First-principles data

Formula  Symmetry  System  Theory  Result
AgZnGaSe3  C2221  (310) surface  r2SCAN+rVV10  ionization potential 5.83 eV
AgSc16Mo7O48  Fmmm  (100) surface  DFT-r2SCAN  surface energy σ 0.86 J/m²
Sc5HfN4  C2/m  F_{i} defect  DFT-r2SCAN  interstitial fluorine binding energy 5.35 eV; ΔV on adding one F atom -0.2 Å³; change in total magnetic moment of the cell on adding one F atom 0.00 Bohr magnetons
Y3GeN2  P6_3/mmc  (10-10) surface  r2SCAN+rVV10  WF 2.66 eV